tetragonal Mg$_{2}$Hg$_{2}$In (I4mm), wavelength: 250, thickness: 10
functional: PBE, from the optical spectrum
Drude plasma energy ħω_p: 7.81 eV

Ba2ZnF6 (Fm-3m)
functional: HSE06
volume: 15 Å³/atom